Simulation summary

Calculations on Er₂Pd₂In (space group P4/mbm) with PBE yield a formation enthalpy of -0.9 eV atom⁻¹. Calculations on thallium gallium ditelluride (space group I4/mcm) with PBE yield a formation enthalpy of -0.4 eV atom⁻¹. In experiments on MoO2Cl2 (phase not stated), the formation enthalpy is -717.1 kJ/mol (298 K). Calculations on molybdenum dioxydichloride (space group P4/mbm) with PBE yield a formation enthalpy of -1.5 eV atom⁻¹. Calculations on Ca₂CuAs₂ (space group P6₃/mmc) with r2SCAN yield a formation enthalpy of -1.0 eV atom⁻¹. With r2SCAN, we obtain for Zr2PtIn8 (space group P4/mmm) a formation enthalpy of -0.3 eV atom⁻¹. Calculations on Cs2AgBi (space group Cmme) with HSEsol yield a formation enthalpy of -0.3 eV atom⁻¹. With r2SCAN, we obtain for Sc₂ZnGa (space group P4/mmm) a formation enthalpy of -0.5 eV atom⁻¹. Calculations on MgThF₆ (space group Fm3̄m) with PBE0 yield a formation enthalpy of -4.1 eV atom⁻¹. With r2SCAN, we obtain for AgAl₄BS₈ (space group F4̄3m) a formation enthalpy of -0.8 eV atom⁻¹. Calculations on Hf₄ZrSn₂Sb₂ (space group Cmcm) with r2SCAN+rVV10 yield a formation enthalpy of -0.6 eV atom⁻¹. With r2SCAN, we obtain for Be4Ti2N5 (space group R-3m) a formation enthalpy of -1.3 eV atom⁻¹. Calculations on Li₉Ir₅Ga₄ (space group P3̄m1) with r2SCAN yield a formation enthalpy of -0.4 eV atom⁻¹. Calculations on LiPd₂H₂ (space group I4/mmm) with r2SCAN yield a formation enthalpy of -0.3 eV atom⁻¹. With PBE, we obtain for LiFePd2 (space group Fm-3m) a formation enthalpy of -0.2 eV atom⁻¹. With r2SCAN+U, we obtain for VMoF₆ (space group R3̄) a formation enthalpy of -3.0 eV atom⁻¹. Calculations on NaSrRe3O12 (space group P63/m) with HSE06 yield a formation enthalpy of -2.0 eV atom⁻¹. With r2SCAN+rVV10, we obtain for RbK3S2 (space group Pn-3m) a formation enthalpy of -1.2 eV atom⁻¹. Calculations on Rb₁₀Cd₃O₈ (space group Cm) with r2SCAN yield a formation enthalpy of -1.1 eV atom⁻¹. With r2SCAN, we obtain for Pd₃Tl (space group Pm3̄m) a formation enthalpy of -0.2 eV atom⁻¹. With r2SCAN, we obtain for Na3FeF6 (space group P21/c) a formation enthalpy of -2.9 eV atom⁻¹. Calculations on CsYHgSe₃ (space group Cmcm) with r2SCAN yield a formation enthalpy of -1.5 eV atom⁻¹. With PBE, we obtain for Ca₂AuN (space group Cmcm) a formation enthalpy of -0.8 eV atom⁻¹. With r2SCAN, we obtain for HgPdS₂ (space group P2₁/c) a formation enthalpy of -0.3 eV atom⁻¹. With r2SCAN+U, we obtain for Li2Cr3NbO8 (space group P63mc) a formation enthalpy of -2.6 eV atom⁻¹.